DFT results

Q: What does HSE06@PBE give for ordered CdSe$_{0.5}$Te$_{0.5}$ (space group R3m)?
A: The computed band gap is 0.91 eV.